First-principles data

CoOs5 [R32] | optB88-vdW (remark: doubtful: it includes the strain energy of another functional's geometry) | ΔH_mix from the P63/mmc end members Os and Co: 45.59 meV per atom